formula	space group	case	theory	result
Si2CGe	#26	neutral Ge antisite on the Si site (site 1 of 2), supercell size: 32 atoms	GFN1-xTB (tight binding)	DOS near EF (about ±0.4 eV) 0.034 states/eV per atom
rutile CrO2	-	Ga atom occupying a Cr lattice site, site fraction 1/8	DFT-LDA	DOS near EF (about ±0.4 eV) 0.376 states/eV per atom; electron spin polarization in an energy window around EF 99.36 %; total magnetization of the cell 13 Bohr magnetons; largest single-site spin moment (m_max) 2.172 Bohr magnetons
AuCuSnBi	#25	Pb atom occupying a Sn lattice site (next to 4 Au and 2 Cu), 25% Pb doping	DFT-LDA	DOS near EF (about ±0.4 eV) 0.407 states/eV per atom
orthorhombic PtSi	Pnma	(010) surface, 7.2 Å film	GGA-PBE	DOS near EF (about ±0.4 eV) 0.396 states/eV per atom